DFT results

Calculations on an N atom (in Cl3H3MoN2; bonded to H, N and Mo) of the adsorbed product of the step N-MoCl4* + N2H4 → N-MoCl3(NHNH2)* + HCl (earlier: MoCl5 binds at N-H and loses Cl as HCl) on (0001) surface of β-Si3N4 with NH2 and NH coverages of 6.0 and 6.0 nm⁻² (adsorption density 0.67 nm⁻²) with r2SCAN+rVV10 (remark: the product may have lower forms) yield a bond length N-H of 1.01 Å, a bond length N-N of 1.42 Å, a bond length N-Mo of 1.95 Å and a height above the adsorbate-free surface's top heavy atom of 2.4 Å.